Computed values

r²SCAN+rVV10 predicts that FeNbSe₃ (P2₁/m) has an interlayer sliding barrier of 3.29 meV/Å².